| formula | symmetry | functional | result | measured |
|---|---|---|---|---|
| PaPu2Se6Tl3 | C2/m, No. 12 | r2SCAN+rVV10 | magnetisation 0.39 T; spin polarisation at Fermi level 100 % | - |
| RhSc6Zn3 | P21/m, No. 11 | r2SCAN | magnetisation 0.042 T; spin polarisation at Fermi level 34 % | - |
| Au2Ba8S | C2/m, No. 12 | r2SCAN | magnetisation 0.037 T; spin polarisation at Fermi level 7 % | - |
| YCrAl5 | P4/mmm | r2SCAN | magnetisation 0.26 T; spin polarisation at Fermi level -26 % | - |
| RbBaCrF6 | Imma | r2SCAN+U | magnetisation 0.22 T | - |
| Bi2Ge2La5 | Cmce, No. 64 | r2SCAN+rVV10 | magnetisation 0.029 T; spin polarisation at Fermi level 34 % | - |
| Mg2MnPt9 | P4/mmm, No. 123 | r2SCAN | magnetisation 0.27 T; spin polarisation at Fermi level 5 % | - |
| Br2Cl4K2Pu | C2/m, No. 12 | r2SCAN+rVV10 | magnetisation 0.17 T | - |
| NO5Pu3 | C2/c, No. 15 | r2SCAN+U | magnetisation 1.09 T; spin polarisation at Fermi level 100 % | - |
| La2NNiPt | P4/mmm, No. 123 | r2SCAN | magnetisation 0.057 T; spin polarisation at Fermi level -11 % | - |
| Ce3Cl3NbO6 | P63/m, No. 176 | r2SCAN+U | magnetisation 0.12 T; spin polarisation at Fermi level 100 % | - |
| NaPaBr4 | C2/m | r2SCAN+rVV10 | magnetisation 0.12 T | - |
| As2MnW | Pmn21, No. 31 | r2SCAN | magnetisation 0.56 T; spin polarisation at Fermi level -4 % | - |
| Ra2YbAg5S6 | C2/m | r2SCAN | magnetisation 0.027 T; spin polarisation at Fermi level -59 % | - |
| η-carbide CCo6W6 | - | r2SCAN | magnetisation 0.69 T; spin polarisation at Fermi level -29 % | - |
| NiMn2O6 | C2/m | r2SCAN+U+rVV10 | magnetisation 0.76 T | - |
| Cs4KZn3F12 | Im-3m | r2SCAN | magnetisation 0.035 T; spin polarisation at Fermi level -100 % | - |
| marcasite cobalt disulfide | - | r2SCAN | magnetisation 0.27 T; spin polarisation at Fermi level 100 % | CoS2 (pyrite, Pa-3): saturation moment per atom = 0.27 μB |
| CsPaPdTe3 | P21/m, No. 11 | r2SCAN+rVV10 | magnetisation 0.012 T; spin polarisation at Fermi level 85 % | - |
| Ag7F12Zn | R-3, No. 148 | r2SCAN | magnetisation 0.086 T; spin polarisation at Fermi level -96 % | - |
| Cr3B2 | P4/mbm | r2SCAN | magnetisation 0.088 T; spin polarisation at Fermi level -5 % | - |
| AcK2PaTe4 | P2/m, No. 10 | r2SCAN+rVV10 | magnetisation 0.076 T; spin polarisation at Fermi level 86 % | - |
| Bi2RhSr | P4/nmm, No. 129 | r2SCAN+rVV10 | magnetisation 0.042 T; spin polarisation at Fermi level 9 % | - |
| Ba4Br2PdSe | P2/m, No. 10 | r2SCAN+rVV10 | magnetisation 0.060 T; spin polarisation at Fermi level 35 % | - |
| CeRb4Te8U3 | R-3m, No. 166 | r2SCAN+rVV10 | magnetisation 0.19 T | - |
| CrCsO4Sr | P21/m, No. 11 | r2SCAN+U | magnetisation 0.085 T | - |
| SrLa2Fe3O9 | P21/c | r2SCAN+U | magnetisation 0.26 T; spin polarisation at Fermi level 100 % | - |
| AgMnO3 | Cmmm, No. 65 | r2SCAN+U | magnetisation 0.49 T; spin polarisation at Fermi level -22 % | - |
| Ba2V3HP6O22 | P-1 | r2SCAN+U | magnetisation 0.16 T | - |
| MgO6Sr2Ta | Fm-3m, No. 225 | r2SCAN | magnetisation 0.091 T; spin polarisation at Fermi level -92 % | - |
| CsCr3S5 | C2/m | r2SCAN | magnetisation 0.19 T | - |
| V2Ni13 | P-1 | r2SCAN | magnetisation 0.34 T; spin polarisation at Fermi level -47 % | - |